Simulation summary

Na19Li12Mg [Fm-3m] | DFT (r2SCAN) | density of states within about 0.4 eV of the Fermi level 0.480 states/eV per atom
cubic Cu7Au [Fm-3m, No. 225] | DFT (PBEsol) | density of states within about 0.4 eV of the Fermi level 0.318 states/eV per atom
cubic InCu4Ag [F-43m, No. 216], neutral V(Ag), 24-atom supercell | DFT (PBEsol) | density of states within about 0.4 eV of the Fermi level 0.358 states/eV per atom
Chevrel-phase Mo6NaSe8, S(Se) (next to 4 Mo), 1 of 16 replaced | hybrid DFT (HSE06) | density of states within about 0.4 eV of the Fermi level 0.346 states/eV per atom